Computed values

r2SCAN+rVV10 predicts that Sn2AuSe4 in #9 has an interband ε2 (0.5 eV) of 7.9, an interband ε2 (0.75 eV) of 15, an interband ε2 (1 eV) of 10, an interband ε2 (1.25 eV) of 7.9, an interband ε2 (1.5 eV) of 8.0 and an interband ε2 (2 eV) of 6.8.
r2SCAN gives Ca2Mg3Pd4 in Cmce an interband ε2 (3 eV) of 7.0 and an interband ε2 (5 eV) of 3.7.
r2SCAN+rVV10 predicts that InAu2Te4 in #141 has an interband ε2 (0.5 eV) of 3.9, an interband ε2 (0.75 eV) of 0.95, an interband ε2 (1 eV) of 1.6, an interband ε2 (1.25 eV) of 9.3, an interband ε2 (1.5 eV) of 13 and an interband ε2 (2 eV) of 17.
r2SCAN predicts that Ti4GeC2Bi in #187 has an interband ε2 (0.5 eV) of 61, an interband ε2 (0.75 eV) of 48, an interband ε2 (1 eV) of 23, an interband ε2 (1.25 eV) of 18, an interband ε2 (1.5 eV) of 19 and an interband ε2 (2 eV) of 19.